Calculated properties

CaAg3Ge (P4mm, No. 99) was studied in r2SCAN meta-GGA, where its E_form equals -0.19 eV per atom.
Within HSE06 hybrid DFT, V5Ru (Cmmm, No. 65) is found to have a volume per atom of 12.9 Å³/atom.
Within r2SCAN meta-GGA, Ti8Fe3Ni (P422, No. 89) is found to have a density of states within about 0.4 eV of the Fermi energy of 1.075 states/eV per atom, a polycrystalline shear modulus in the Voigt-Reuss-Hill approximation of 23.76 GPa, a Young's modulus (Voigt–Reuss–Hill average) of 67.71 GPa, a stiffness matrix element C11 of 187.1 GPa, a stiffness matrix element C12 of 184.6 GPa and a stiffness matrix element C13 of 84.52 GPa.
CdHg2Zn2Se5 (I-4m2, No. 119) was studied in Stillinger-Weber (force field), where its stiffness matrix element C44 equals 26.20 GPa, its νH equals 0.315, its speed of sound (longitudinal, polycrystalline) equals 3.660 km/s, its aggregate shear-wave velocity VS equals 1.902 km/s and its θD from the mean sound velocity equals 214.5 K.
Pd4AuCu (P4/mmm) was studied in PET-MAD-S 1.6 (machine-learned potential) (remark: without LO-TO splitting), where its highest-frequency Γ mode without LO–TO splitting equals 225 cm^-1.
NaAlSe2 (R-3m, No. 166) was studied in SCAN, where its mh* (harmonic average over directions) equals 0.551 m0.
Within r2SCAN meta-GGA, Al2BPAs2 (P3m1, No. 156) (at 3 GPa) (remark: without LO-TO splitting) is found to have a highest-frequency Γ mode without LO–TO splitting of 671 cm^-1.
Within DFT (PBEsol), LaNbSe4 (P2/c) (remark: doubtful) is found to have a mh* (harmonic average over directions) of 0.356 m0.
Within PET-OMat-S (machine-learned potential), Pt2Fe7 (P-31m, No. 162) (remark: without LO-TO splitting) is found to have a highest-frequency Γ mode without LO–TO splitting of 251 cm^-1.
TaIrSi (F-43m, No. 216) was studied in DFT (PBEsol), where its average electron effective mass equals 0.24 m0.
Ba2CaB2O6 (C2/m) was studied in SevenNet-0 (machine-learned potential), where its E_form equals -2.90 eV per atom.
Sc5AlN6 (P-3m1, No. 164) was studied in B3PW91, where its calculated E_gap equals 1.43 eV.
Cs2KAt3 (P-3m1, No. 164) was studied in TM, where its average electron effective mass equals 0.29 m0.
Within TASK, ZnO (P3m1, No. 156) is found to have a calculated minimum direct energy gap of 1.991 eV. When ZnO (wurtzite, P63mc) is measured, the band gap is 3.37 eV (bulk).
Within r2SCAN meta-GGA, BaGe2O5 (P-1, No. 2) is found to have a mean electronic dielectric constant ε∞ of 3.876 and a n_avg (long-wavelength limit, mean over directions) of 1.969.
SnCN2 (P63/mmc, No. 194) was studied in DFT (PBEsol), where its volume per atom equals 16.1 Å³/atom.
IrRhAgGa (F-43m) was studied in DFT (PBEsol), where its stiffness matrix element C44 equals 84.99 GPa, its νH equals 0.390, its speed of sound (longitudinal, polycrystalline) equals 4.590 km/s, its aggregate shear-wave velocity VS equals 1.950 km/s and its θD from the mean sound velocity equals 269.7 K.
Within PET-OMat-S (machine-learned potential), SrCdZn (P4/nmm) (remark: doubtful: it relaxed to a cell whose proportions differ from the given one's by over 8%) is found to have a lowest Γ-point phonon frequency excluding acoustic modes (imaginary reported as negative) of 63.54 cm^-1.
Within r2SCAN meta-GGA, NaLuRuH6 (F-43m, No. 216) (remark: without LO-TO splitting) is found to have a highest-frequency Γ mode without LO–TO splitting of 1919 cm^-1.
Within HSE06 hybrid DFT, CaSi2O5 (C2/c) (on the lattice of CaGe2O5) is found to have a calculated E_gap of 5.51 eV.
Within HSE06 hybrid DFT, stannite Zn2CuInS4 (I-42m, No. 121) is found to have a calculated E_gap of 2.05 eV.
YInW2O8 (P-3m1, No. 164) was studied in HSE06 hybrid DFT, where its volume per atom equals 20.0 Å³/atom.
GaAlPBi (P-4m2, No. 115) (on the lattice of GaAlPSb) was studied in HSE06 hybrid DFT, where its calculated minimum direct energy gap equals 0.503 eV.
L12 Mn3Ge was studied in DFT (PBEsol), where its net spin moment equals 1.25 Bohr magnetons per atom. Experiment gives Mn3Ge (D0_22, I4/mmm) a saturation moment per atom of 0.23 μB (298 K, composition Mn3.4Ge).
Hf2V2W3 (R-3m, No. 166) (on the lattice of Ti2V2W3) was studied in r2SCAN meta-GGA, where its ρab (phonon-limited, 300 K) equals 31.71 μΩ-cm, its phonon-limited electrical resistivity ρc at 300 K equals 27.49 μΩ-cm, its λe-ph equals 0.718 and its electronic mean free path ℓ at 300 K equals 3.092 nm.
V2CuAl (I4/mmm) was studied in BLYP, where its density of states within about 0.2 eV of the Fermi energy equals 0.845 states/eV per atom and its average Fermi velocity equals 3.205 10⁵ m/s.
BaZrIr (P4/nmm, No. 129) was studied in DFT (PBEsol) (remark: doubtful), where its c-axis Drude plasma frequency equals 3.100 eV.
Within DFT (PBEsol), MgYCu2 (P63/mmc, No. 194) is found to have a B0 of 78 GPa.
Cd3Zn3S2Se4 (Cm, No. 8) was studied in r2SCAN meta-GGA, where its static dielectric constant ε0 equals 9.4.
Within r2SCAN meta-GGA, InGa3N4 (R3m, No. 160) is found to have a lattice parameter a of 3.263 Å, a lattice parameter c of 32.24 Å, a density ρ of 6.367 g/cm³ and an average nearest-neighbor distance of 1.960 Å.
TaMo6 (R-3m, No. 166) (-2% biaxial strain in the (0001) plane) was studied in r²SCAN+SOC, where its volume per atom equals 15.6 Å³/atom.
HfV4W (F-43m, No. 216) was studied in DFT (PBEsol), where its density of states within about 0.2 eV of the Fermi energy equals 1.519 states/eV per atom, its polycrystalline shear modulus in the Voigt-Reuss-Hill approximation equals 34.05 GPa, its Young's modulus (Voigt–Reuss–Hill average) equals 96.74 GPa, its stiffness matrix element C11 equals 249.4 GPa, its stiffness matrix element C12 equals 179.8 GPa and its stiffness matrix element C44 equals 33.56 GPa.